Simulation summary

compound	system	functional	remark	E_seg relative to a substitutional site in bulk NiAl (negative if bound) [eV]
Ti substituting for Ni at the Σ9 (221)[1-10] symmetric tilt grain boundary in CsCl-type NiAl	substituting on the most compressed Ni site, one solute atom per 0.74 nm²	DFT (r2SCAN)	not checked against measurements	-0.64